1. Ni-doped Σ3 (112)[1-10] symmetric tilt grain boundary of fcc Rh, preferred interstitial site, areal solute density 1/0.71 nm⁻²: r2SCAN (remark: this method missed its lab check) segregation energy relative to a substitutional site in bulk Rh (negative = favorable segregation) 1.38 eV